Simulation summary

r2SCAN gives model 3 of an N-containing O vacancy near the interface of SiO2 on Si(001) (5.6 Å into the amorphous SiO2 from interface 1) (remark: one site in one model; shallow levels aren't counted) a stable charge state throughout the Si band gap of -1 e.
TASK predicts that an N vacancy near the Si2N2O-on-Si(001) interface after H addition to the defect (0.2 Å into the Si from interface 1) (remark: one site in one model; shallow levels aren't counted; the defect moves or rebonds away from this site; includes a wider rearrangement of the stack) has a stable charge state throughout the Si band gap of 0.00 e.